Computed values

r²SCAN run on Cs2LiGaF6 (space group Fm-3m) finished: ε∞ = 2.33, frequency of the lowest Γ-point optical mode = -73 1/cm, highest Γ-point phonon frequency including LO–TO splitting = 475 1/cm
r²SCAN+rVV10 run on tetragonal Ag2Hg(CN)2Br2 (space group P4mm) finished: magnetization M = 0.00 μB/atom
r²SCAN, from the Fermi surface run on tetragonal HfSb2 (hafnium diantimonide) (space group P4/nmm) finished: mean plasma frequency = 4.25 eV
r²SCAN run on hexagonal PrPdSb (space group P63mc) finished: shear modulus = 37 GPa, elastic modulus = 98 GPa
phonons at Γ and the response to a field (r²SCAN+rVV10) run on tetragonal Li4AgCl5 (space group I4/mmm), temperature: 300, carriers: holes, doping: 19 finished: static relative permittivity supplied to AMSET = 17.7, effective polar optical phonon energy = 36 meV
r²SCAN+rVV10 run on tetragonal RbCl5 (space group I4/mmm) finished: ΔHf = -0.83 eV atom⁻¹
r²SCAN+rVV10 run on rhombohedral Sr2Ag2I (space group R-3m) finished: average volume per atom = 32.9 Å3/atom
r²SCAN, from the optical spectrum run on tetragonal In7Ga3Sn (space group I4mm) finished: plasma frequency of the Drude term = 8.53 eV
r²SCAN run on cubic ordered Na0.5Li0.5Hg (space group Fm-3m) finished: average volume per atom = 21.6 Å3/atom
r²SCAN run on cubic TiO (titanium monoxide) (space group Pm-3m) finished: maximum local magnetic moment = 0.22 μ_B, saturation magnetic polarisation Js = 0.21 T, magnitude of the spin polarisation of the Fermi-level density of states = 14 %, E(lowest non-FM order) − E(FM) = 7 meV per magnetic atom
r²SCAN run on tetragonal Nb4CoBe (space group P4/mcc) finished: average volume per atom = 15.2 Å3/atom
HSE run on rhombohedral Ba2PbWO6 (space group R-3) finished: calculated min. direct gap = 3.09 eV, mass density = 7.85 g/cm3, E_hull (compound itself excluded from the hull) = 68 meV atom⁻¹
r²SCAN run on monoclinic Ba2NbO2F5 (space group Cc) finished: calculated min. direct gap = 4.29 eV
r²SCAN run on monoclinic LaV3O9 (space group P21/m) finished: static relative permittivity = 13.9
r²SCAN+D4 run on monoclinic AuIrTe4 (space group P2/m) finished: mass density = 9.31 g/cm3, E_hull (compound itself excluded from the hull) = -26 meV atom⁻¹, D(EF) = 0.13 per eV per atom
r²SCAN+rVV10 run on orthorhombic BaAg2SiSe4 (space group I222) finished: average volume per atom = 25.8 Å3/atom